DFT results

r²SCAN+rVV10 shifted to the HSE06 gap gives C12H28O4P2S4 (space group P-1) a RI at 589 nm (49° from the c axis) of 1.64, a refractive index n at 589 nm for polarisation normal to (100) of 1.66 and a RI at 589 nm (41° from the c axis) of 1.89.
r²SCAN+rVV10 gives I6InScSn (space group P312) a formation energy from the elements of -0.9 eV atom⁻¹.